DFT results

Q: What does HSE06 hybrid DFT give for SrMg4Sc [F-43m] (+2.4% axial strain along [110] at fixed cross-section)?
A: The theoretical bandgap is 0.00 eV.